Calculated properties

r2SCAN+D3(BJ) gives a Mg substitutional on Sc in AlIn₂N₄Sc (Amm2) (1 in 4) an energy of substitution of 3.7 eV. DFT-LDA gives P substituting for Sb (site 1 of 2) in Zr2TiNi4Sb4 (I-42m) (1 in 12) (remark: doubtful: it includes the strain energy of another functional's geometry) an energy of substitution of -0.1 eV. TM gives F substituting for O (site 2 of 5) in SiO2 (Cmc21) (1 in 16) (remark: doubtful: it includes the strain energy of another functional's geometry) an energy of substitution of 3.8 eV. r2SCAN+SOC gives Si substituting for C in La6In2CO (Fm-3m) (1 in 4) (remark: doubtful) an energy of substitution of 1.3 eV. PET-OMat-S (machine-learned potential) gives Co substituting for Fe in Fe2TlS2 (I4/mmm) (1 in 10) an energy of substitution of 0.0 eV. PET-OMat-S (machine-learned potential) predicts that a Hf substitutional on Sc (site 1 of 3) in In₂N₇Sc₅ (C2/m) (1 in 10) has an energy of substitution of 0.1 eV. DFT (PBEsol) gives a Cr substitutional on Ag (site 2 of 2) in Ag₃PSe₄ (Pmn2₁) (1 in 12) an energy of substitution of 0.7 eV. r2SCAN+rVV10 gives a Sn substitutional on Si in thortveitite-type YPS (1 in 6) an energy of substitution of 5.2 eV. HSE06 hybrid DFT gives Ag substituting for Pt (site 2 of 3) in PtS (P42/m) (1 in 16) (remark: doubtful: it includes the strain energy of another functional's geometry) an energy of substitution of 1.6 eV. mBEEF predicts that a Cd substitutional on Ag (11-fold site) in Ag₆Al₄Y (P6̄m2) (1 in 18) (remark: doubtful: it includes the strain energy of another functional's geometry) has an energy of substitution of 0.3 eV. LAK gives an Au substitutional on Pd in Al₃BaPd₂ (Cmcm) (1 in 8) (remark: doubtful: it includes the strain energy of another functional's geometry) an energy of substitution of 0.5 eV. HSE06 hybrid DFT predicts that an Al substitutional on Mg in Ga₂MgTi (P4/mmm) (1 in 8) (remark: doubtful) has an energy of substitution of -0.3 eV. PET-OMat-S (machine-learned potential) gives a Ga substitutional on Ni in Nb₃NiS₆ (P6₃22) (1 in 4) an energy of substitution of -0.2 eV. PET-OMat-S (machine-learned potential) gives a Sb substitutional on W (site 1 of 3) in S₇TeVW₃ (P3m1) (1 in 12) (remark: doubtful: it includes the strain energy of another functional's geometry) an energy of substitution of 5.2 eV. HSE06 hybrid DFT gives an Al substitutional on Hg (site 1 of 3) in Cd₃Hg₃MgS₇ (P1) (1 in 6) an energy of substitution of -1.3 eV. DFT-LDA predicts that a Ni substitutional on Cu (site 2 of 2) in dicopper tin trisulfide (Cc) (1 in 12) (remark: doubtful: it includes the strain energy of another functional's geometry) has an energy of substitution of 0.5 eV. HSE06 hybrid DFT gives a Cd substitutional on Mg (site 1 of 2) in GeMg₃Pt₁₂ (P4/mmm) (1 in 6) (remark: doubtful: it includes the strain energy of another functional's geometry) an energy of substitution of 1.7 eV. r2SCAN meta-GGA gives a Li substitutional on Zn in GaLa₃Zn₂ (P4/mmm) (1 in 8) (remark: doubtful) an energy of substitution of 0.6 eV. rSCAN predicts that a Sb substitutional on Fe in B2 iron monosilicide (1 in 16) (remark: doubtful: it includes the strain energy of another functional's geometry) has an energy of substitution of 8.0 eV. HSE06 hybrid DFT gives Ge substituting for Al in Au8Ag3Al2 (Cmmm) (1 in 4) (remark: doubtful: it relaxed to a cell whose proportions differ from the given one's by over 8%) an energy of substitution of 1.3 eV. r2SCAN meta-GGA predicts that a Mn substitutional on Cu (next to 8 Al, 5 Cu and 1 Ni) in Al₅CoCu₂Ni₂ (P4mm) (1 in 8) has an energy of substitution of 0.0 eV. PET-OMat-S (machine-learned potential) gives Pd substituting for Ag (next to 5 Ag and 7 Al) in Ag4Al5 (C2/m) (1 in 12) an energy of substitution of -1.5 eV. HSE06 hybrid DFT gives a Ge substitutional on O (site 2 of 3) in theta-aluminum(III) oxide (C2/m) (1 in 36) (remark: doubtful: it includes the strain energy of another functional's geometry) an energy of substitution of 12.4 eV. HSE06 hybrid DFT gives a Pt substitutional on Ir in Ag₂IrZn₅ (C2/m) (1 in 4) an energy of substitution of -0.7 eV. MACE-MPA-0 (machine-learned potential) gives Y substituting for Ba (site 1 of 2) in BaTiO3 (C2221) (1 in 6) an energy of substitution of -0.4 eV. r2SCAN+rVV10 gives a Cu substitutional on Co in CoFe₂ (P6̄m2) (1 in 18) (remark: doubtful: the cells may be in different spin or electronic states, so their differences needn't come from the stated change) an energy of substitution of -23.7 eV. r2SCAN+SOC gives Cd substituting for Zn in Y5AgZn2 (Fmmm) (1 in 8) an energy of substitution of 0.2 eV. DFT-LDA predicts that an Au substitutional on Pd in Mg₂PdY (Cmcm) (1 in 6) (remark: doubtful: it includes the strain energy of another functional's geometry) has an energy of substitution of 0.0 eV. r2SCAN meta-GGA predicts that Ag substituting for Cd in Cs2MgCdP2 (P-4m2) (1 in 8) has an energy of substitution of 1.2 eV. SCAN+rVV10 predicts that a Sn substitutional on Ga in Ga₄InRhY (P4/mmm) (1 in 16) (remark: doubtful: it includes the strain energy of another functional's geometry) has an energy of substitution of 0.5 eV. HSE06 hybrid DFT gives an O substitutional on N (site 2 of 8) in AlGa₂In₅N₈ (P3m1) (1 in 24) (remark: doubtful: it includes the strain energy of another functional's geometry) an energy of substitution of -2.1 eV. DFT (PBEsol) predicts that In substituting for Cd (site 1 of 4) in Mg3Cd4S6Se (Cm) (1 in 8) has an energy of substitution of 1.0 eV.